Crystal	Case	Theory	EA [eV]
chalcopyrite CuAlS₂	(110) facet, 5.7 Å film	PBE	4.57